Calculated properties

NaAl(CO3)2 (No. 148) by the RPA on formation and cohesion (on r2SCAN's orbitals) => ACFDT-RPA formation energy -2.11 eV/atom, cohesive energy in the random-phase approximation 5.43 eV/atom
Y2HfH7 (P-3m1) by the RPA on formation and cohesion (on r2SCAN's orbitals) => ACFDT-RPA formation energy -0.59 eV/atom, cohesive energy in the random-phase approximation 3.70 eV/atom